r2SCAN gives trigonal LiCeCu2P2 [P-3m1, trigonal] an electronic density of states at the Fermi level N(EF) of 0.26 per eV per atom.
r2SCAN predicts that Zr4AsN2S [P-6m2] has an electronic density of states at the Fermi level N(EF) of 0.42 per eV per atom.
r2SCAN predicts that monoclinic Pd4Pt3Ga [C2/m, monoclinic] has an electronic density of states at the Fermi level N(EF) of 1.13 per eV per atom.
r2SCAN gives orthorhombic Co2Ir [Pnma, orthorhombic] an electronic density of states at the Fermi level N(EF) of 0.88 per eV per atom.
r2SCAN predicts that IrPdZnGa [P4mm] has an electronic density of states at the Fermi level N(EF) of 0.24 per eV per atom.
r2SCAN gives SrIr6Si4 [P-6m2] an electronic density of states at the Fermi level N(EF) of 0.28 per eV per atom.
r²SCAN+rVV10 predicts that orthorhombic Sr3YTe4 [Cmmm, orthorhombic] has an electronic density of states at the Fermi level N(EF) of 0.30 per eV per atom.
r2SCAN gives tetragonal La12Fe3In2 [I4/mmm, tetragonal] an electronic density of states at the Fermi level N(EF) of 0.89 per eV per atom.
r2SCAN predicts that BaAl2Sn2 [P4/nmm] has an electronic density of states at the Fermi level N(EF) of 0.34 per eV per atom.
r2SCAN predicts that orthorhombic Ti4TaB6 [Cmmm, orthorhombic] has an electronic density of states at the Fermi level N(EF) of 0.41 per eV per atom.
r2SCAN gives tetragonal Pt5HgP [P4/mmm, tetragonal] an electronic density of states at the Fermi level N(EF) of 0.39 per eV per atom.
r2SCAN gives rhombohedral Cs2MgPd3F12 [R-3m, rhombohedral] an electronic density of states at the Fermi level N(EF) of 0.063 per eV per atom.